DFT results

Formula  Symmetry  System  Functional  Remark  Result
Rb2MnI6  Fm-3m  (111) surface, 6.4 Å film  DFT-PBEsol  -  surface energy 0.07 J m⁻²
tetragonal Pt4Ta3 (110) surface  I4/mmm  11.9 Å film  WC  -  DOS near EF (about ±0.2 eV) 0.545 states/eV per atom
tetragonal Rh2HoB2C (100) surface  I4/mmm  3.7 Å film  PBEsol+SOC  not the ground state  highest spin magnetic moment among all atomic sites 3.462 μ_B; largest magnitude of the atomic orbital moment μL 3.821 μ_B
tetragonal CuRuNb (110) surface  I4mm  4.6 Å film  SevenNet-l3i5 (machine-learned potential)  -  surface energy 1.79 J m⁻²
hexagonal InV4C2Sb  P-6m2  -  DFT-r2SCAN  -  unit-cell parameter a 3.120 Å; c-axis lattice parameter 12.79 Å
orthorhombic Cd2Zn2Fr4SbAs3  Imm2  -  DFT-PBEsol  -  average volume per atom 34.5 Å3/atom
rhombohedral ZrTi2CrN4 (11-20) surface  R3m  6.1 Å film  HISS  doubtful: this k-mesh is coarse for a metal  WF 3.04 eV
tetragonal indium arsenate (InAsO4)  I41/amd  (110) face, 9.7 Å film  GAM  doubtful: it includes the strain energy of another functional's geometry  surface energy 0.53 J m⁻²
monoclinic Sc5NO5  C2/m  -  SevenNet-0 (machine-learned potential)  -  average volume per atom 11.9 Å3/atom
tetragonal ZnRh2Ir (100) surface  I-4m2  5.7 Å film  rev-vdW-DF2  -  DOS near EF (about ±0.2 eV) 1.175 states/eV per atom
Ti4CoGe3  I4/mcm  (101) surface, 4.4 Å film  DFT-HSE06  -  WF 4.21 eV
tetragonal Al4InY5  P4/mmm  neutral aluminum vacancy (site 1 of 2), 40-atom cell, from the pure elements  DFT (LDA)  doubtful: it includes the strain energy of another functional's geometry  ΔEf 1.39 eV
rhombohedral TiBi2CaO6  R3  substitutional hafnium on the bismuth site (3-fold site), 1 in 6  PET-OMat-S+D3(BJ) (machine-learned potential)  -  substitution energy -5.14 eV
hexagonal Yb5Si3 (10-11) surface  P63/mcm  9.5 Å film  DFT-HSE06  doubtful: it includes the strain energy of another functional's geometry  surface energy 0.62 J m⁻²
CrNiP  P-62m  neutral Ni-on-Cr antisite, 27-atom cell, from the pure elements  DFT-PBEsol  -  ΔEf -0.05 eV
cubic tungsten dinitride (WN2)  Fd-3m  substitutional arsenic on the nitrogen site, 1 in 16  DFT-r2SCAN  -  unit-cell parameter a 8.637 Å; average distance from the dopant site to its 2 nearest neighbors 2.306 Å; volumetric strain based on volume per atom 4.623 %
tetragonal Al5CuHf  P4/mmm  substitutional zinc on the copper site, 1 in 4  vdW-DF2  -  DOS near EF (about ±0.4 eV) 0.422 states/eV per atom
monoclinic Zn3Cu2Au4 (001) surface  C2/m  17.7 Å film  r2SCAN+SOC  doubtful: it includes the strain energy of another functional's geometry  surface energy 0.94 J m⁻²
KNaAuAsO4  I-4  -  DFT-r2SCAN  -  calculated density 5.434 g/cm^3; average nearest-neighbor distance 2.013 Å; unit-cell parameter a 5.869 Å; c-axis lattice parameter 7.060 Å; average distance between Na and its 4 nearest neighbours 2.268 Å; average distance between Au and its 4 nearest neighbours 2.370 Å
MgAu3Cu  C2/c  Li substituting for Mg, 1 in 6  DFT-HSE06  -  substitution energy 0.25 eV
Cs3Cl2Br  P-3m1  -  HISS  -  theoretical band gap 6.18 eV
ScMnSi  Pnma  -  DFT-HSE06  -  theoretical band gap 0.00 eV
orthorhombic CuAg5Au6 (001) surface  Immm  6.1 Å film  HSE12s  -  theoretical band gap 0.00 eV
tetragonal Rh4Co  I4/m  -  PBEsol+DMFT  -  largest lasting magnetic moment of any d shell in the paramagnetic regime 1.022 μ_B; largest unscreened (instantaneous) d-shell local moment 1.763 μ_B; mass enhancement m*/m 1.742
Pt11Al5  P2/m  Pd substituting for Pt (site 1 of 7), 1 in 22  DFT-PBEsol  -  DOS near EF (about ±0.4 eV) 0.357 states/eV per atom
trigonal Zr6CN2 (10-10) surface  P-31m  19.6 Å film  DFT-r2SCAN  -  average nearest-neighbor distance 2.233 Å; extent of the slab's atomic coordinates along the surface normal 18.06 Å; shortest nearest-neighbor distance 2.085 Å
monoclinic ScLuY2S6  C2/m  -  DFT-PBEsol  -  formation energy -2.09 eV per atom
tetragonal Nb2ZrHfSi2 (100) surface  I4mm  3.8 Å film  DFT-HSE06  doubtful: it includes the strain energy of another functional's geometry  surface energy 2.54 J m⁻²
Sn2Si3  I-4m2  B substituting for Si (site 1 of 3), 16.7% B  DFT (LDA)  -  theoretical energy separation between the highest filled and lowest empty states 0.000 eV
1T-hafnium diselenide  -  substitutional lead on the hafnium site, 1 in 9  DFT-HSE06  doubtful: it includes the strain energy of another functional's geometry  substitution energy 5.24 eV
tetragonal V2ZnO4  -  substitutional gadolinium on the vanadium site, 1 in 8  DFT-r2SCAN  not the ground state  DOS near EF (about ±0.4 eV) 0.252 states/eV per atom; spin polarization ratio near the Fermi energy 99.81 %; M_tot per cell 21 μ_B; highest spin magnetic moment among all atomic sites 6.900 μ_B
tetragonal Ti8N4O  P-4m2  substitutional carbon on the nitrogen site (site 2 of 3), 1 in 8  DFT-r2SCAN  -  unit-cell parameter a 4.199 Å; c-axis lattice parameter 8.540 Å; average distance from the dopant site to its 6 nearest neighbors 2.119 Å; volumetric strain based on volume per atom 0.657 %